First-principles data

formula & space group & system & theory & remark & result & measured \\
\hline
unsupported 6-cation-layer HfO2 (010) slab cleaved from the monoclinic P21/c phase & - & double-sided HF adsorption, 1 per side per 26 Å² cell & LDA on r2SCAN+rVV10 geometries & not checked against measurements & surface energy (mean of both faces, relative to the crystal and free HF at 0 K) 0.35 J/m^2; E_rel w.r.t. monoclinic P21/c bulk and HF(g) at 0 K 96.2 meV per cation; average adsorption energy E_ads per HF molecule, referenced to the clean slab (negative if favourable) -2.272 eV & - \\
slab model of the tetragonal ZrO2 (110) surface (P42/nmc, free-standing, 6 cation layers) & - & indices referred to a 3.6 × 3.6 × 5.2 Å cell, 1 × (2 N substituting for 3 O) per 26 Å² surface cell on each side & LDA on r2SCAN+rVV10 geometries & not checked against measurements; it may have no barrier to the lower form; only metastable & surface energy (mean of both faces, relative to the crystal and free NH3 and H2O at 0 K) 5.07 J/m^2; E_rel w.r.t. bulk monoclinic P21/c, NH3(g) and H2O(g) at 0 K 1448.7 meV per cation; total energy change from the clean film per replacement of 3 O by 2 N, with NH3 uptake and H2O release (exothermic if negative) 4.811 eV; size of the vacuum-level shift from one face to the other 1.60 eV & - \\
free-standing (100) slab of polar orthorhombic (Pca21) Hf0.5Zr0.5O2 with 6 cation layers & - & clean slab, biaxial strain of -3%, polar axis along c, alternating Hf/Zr layers & HSE06 on r2SCAN+rVV10 geometries & not checked against measurements & surface energy (mean of both faces, relative to the equally strained crystal) 1.48 J/m^2; E − E_bulk(monoclinic P21/c, unstrained) 522.2 meV per cation; energy of the equally strained parent crystal relative to the unstrained bulk monoclinic (P21/c) phase 151.7 meV per cation; vacuum level step across the film (positive-polarization side minus negative-polarization side) -0.18 eV & - \\
tungsten disilicide (WSi2) & - & (3 3 -2) facet, C11b structure, unreconstructed, vicinal to (110), third lowest-energy edge termination in PBEsol at midway chemical potentials, whose least coordinated atom is W with 5 neighbours, with 1 fewer Si atom per period than the crystal and its terraces would have & RPBE on rescaled PBEsol geometries & not checked against measurements & surface energy (chemical potentials midway between the pure elements' limits) 2.53 J/m^2 & - \\
NiAl & Pm-3m & (320) surface, unreconstructed, vicinal to (110), lowest-energy edge termination in PBEsol at midway chemical potentials, whose least coordinated atom is Al with 8 neighbours, with 0.5 more Al atoms per period than the crystal and its terraces would have & LDA on rescaled PBEsol geometries & not checked against measurements & surface energy (chemical potentials midway between the pure elements' limits) 2.00 J/m^2 & - \\
free-standing α-Al2O3(0001) slab (corundum, R-3c) with 8 cation layers & - & reference cell for hkl: 4.8 × 4.8 × 13.0 Å, adsorbate loading per face: 2 HF per 20 Å² & r2SCAN+rVV10 & not checked against measurements & surface energy (mean of both faces, relative to the crystal and free HF at 0 K) -0.79 J/m^2; relative energy (bulk R-3c corundum plus free HF at 0 K taken as zero) -120.7 meV per cation; average adsorption energy E_ads per HF molecule, referenced to the clean slab (negative if favourable) -1.794 eV & - \\
substrate-free brookite-type TiO2 film ((001) orientation, 5 cation layers) & - & clean slab, indexed to a 9.2 × 5.4 × 5.1 Å bulk cell & r2SCAN on r2SCAN+rVV10 geometries & not checked against measurements & surface energy (mean of both faces) 1.15 J/m^2; size of the vacuum-level shift from one face to the other 0.00 eV & - \\
cobalt disilicide (CoSi2) & Fm-3m & (221) facet, outer planes as cut: Co/Si2/Co/Si2 at depths of 0.0/0.4/0.9/1.3 Å & r2SCAN+rVV10//rev-vdW-DF2 & not checked against measurements & surface energy (at mid-range chemical potentials) 2.52 J/m^2 & - \\
rhodium silicide (RhSi) & Pnma & (102) facet, outer planes as cut: Rh/Si/RhSi/Si at depths of 0.0/0.6/0.9/1.3 Å, axes: 5.6 × 3.1 × 6.4 Å & rev-vdW-DF2 & not checked against measurements & surface energy 2.26 J/m^2 & - \\
Al3Sc & - & (243) surface, L12 structure, unreconstructed, vicinal to (111), second lowest-energy edge termination in PBEsol at midway chemical potentials, whose least coordinated atom is Al with 6 neighbours, with 0.33 fewer Sc atoms per period than the crystal and its terraces would have & DFT (PBEsol) & not checked against measurements & surface energy (chemical potentials midway between the pure elements' limits) 1.66 J/m^2 & - \\
isolated slab of 10 cation layers cut parallel to the (010) plane of β-Ga2O3 (space group C2/m) & - & reference cell for hkl: 12.2 × 3.0 × 5.8 Å, adsorbate loading per face: 4 H2O per 69 Å² & PBEsol on r2SCAN+rVV10 geometries & the same calculation in r2SCAN+rVV10 missed its lab check & surface energy (mean of both faces, relative to the crystal and free H2O at 0 K) -0.04 J/m^2; average adsorption energy E_ads per H2O molecule, referenced to the clean slab (negative if favourable) -1.512 eV & - \\
copper (Cu) & Fm-3m & (401) facet, off-cut from (100), not reconstructed & LDA on rescaled PBEsol geometries & not checked against measurements & surface energy 2.12 J/m^2 & Cu (Fm-3m): mean surface energy = 1.65 J/m² (solid-vapour) \\
titanium disilicide (TiSi2) & Fddd & (001) facet, axes: 4.8 × 8.3 × 8.5 Å & rev-vdW-DF2 & not checked against measurements & surface energy 2.13 J/m^2 & - \\
a free-standing (100) film of 8 cation layers cut from rock salt (Fm-3m) MgO & - & 2×2 cell, with 2 NH3 taken up on each face per 35 Å² cell & LDA on r2SCAN+rVV10 geometries & not checked against measurements & surface energy (mean of both faces, relative to the crystal and free NH3 at 0 K) 0.52 J/m^2; energy relative to the bulk rock salt (Fm-3m) phase and free NH3 at 0 K 70.4 meV per cation; average adsorption energy E_ads per NH3 molecule, referenced to the clean slab (negative if favourable) -0.743 eV & - \\
iridium monosilicide (IrSi) & Pnma & (100) facet, outer planes as cut: Si/Si/Ir2/Si at depths of 0.0/0.7/1.8/2.8 Å, axes: 5.6 × 3.3 × 6.3 Å & RPBE//rev-vdW-DF2 & not checked against measurements & surface energy (at mid-range chemical potentials) 2.16 J/m^2 & - \\
a free-standing (11-20) film of 8 cation layers cut from wurtzite (P63mc) AlN & - & bare & r2SCAN+rVV10 & not checked against measurements & surface energy (mean of both faces) 2.74 J/m^2; excess energy over wurtzite bulk (P63mc) 571.2 meV per cation; size of the vacuum-level shift from one face to the other 0.01 eV & - \\